Simulation summary

HSE06 run on GeAs4STe6 (P-3m1), +1.5% biaxial strain in the (0001) plane finished: theoretical Eg = 0.46 eV
HSE06 run on MgMnSe2 (No. 115) finished: theoretical Eg = 2.54 eV
LDA run on S8Ta3W (No. 187), using the WTa3Se8 cell parameters finished: theoretical Eg = 0.00 eV
HSE06 run on CaAg6Sn2 (P4/mmm), on the lattice of SrAg6Sn2 finished: theoretical Eg = 0.00 eV
r2SCAN+rVV10 run on K2NiO4Pb (No. 10), spin polarisation off finished: theoretical Eg = 0.00 eV
r²SCAN run on CaCoF5 (Immm) finished: theoretical Eg = 1.28 eV
HSE06+D3(BJ) run on AgH4C2N3S2 (No. 14) finished: theoretical Eg = 3.72 eV
HSE06 run on Nb4O12PbSr (No. 10) finished: theoretical Eg = 3.83 eV
mBEEF run on Ba6GeO2Si (No. 121), -3% uniaxial strain parallel to [110] finished: theoretical Eg = 0.30 eV
HSE06 run on Ca2ZnGe2O7 (P-421m) finished: theoretical Eg = 4.88 eV
TASK run on rhombohedral perovskite AlLaO3, sheared by +4.5% between the [0001] and [11-20] axes finished: theoretical Eg = 4.72 eV; vs experimental value: unstrained AlLaO3 (perovskite, R-3c): band gap = 5.6 eV
revTPSS run on Sr2IrPtGa4 (Amm2), +1.5% biaxial strain in the (001) plane finished: theoretical Eg = 0.00 eV
HSE06 run on ordered SrTe0.8Se0.2 (No. 12) finished: theoretical Eg = 2.50 eV
v2-sregTM run on AgCu3 (No. 12), +1.2% (001) biaxial strain finished: theoretical Eg = 0.00 eV
SOGGA run on CoRu2W (No. 25) finished: theoretical Eg = 0.00 eV
HSE06 run on Ta3FePd (Cmme) finished: theoretical Eg = 0.00 eV
HISS run on Fe3MnNi12 (No. 123) finished: theoretical Eg = 0.00 eV
HSE06 run on cubic BaFeO3, +2.4% strain along [001], no Poisson relaxation finished: theoretical Eg = 0.00 eV
r²SCAN run on AgCu4Ir (No. 156), +1% uniaxial strain parallel to [11-20] finished: theoretical Eg = 0.00 eV
HSE06 run on La6GdSe8 (Fm-3m), -3.6% biaxial strain in the (001) plane, other dimensions held finished: theoretical Eg = 0.00 eV
r²SCAN run on BiGaSe2Te (No. 156), ε_biax = +1.6% in the (0001) plane, all other strains zero finished: theoretical Eg = 0.00 eV
r²SCAN run on wurtzite PoZn finished: theoretical Eg = 0.16 eV
PBEsol run on CdMg2S4Zn (No. 1) (remark: doubtful: it relaxed to a cell whose proportions differ from the given one's by over 8%) finished: theoretical Eg = 2.04 eV
r²SCAN run on BaTa2S6 (C2/m), -1% biaxial strain in the (100) plane finished: theoretical Eg = 1.51 eV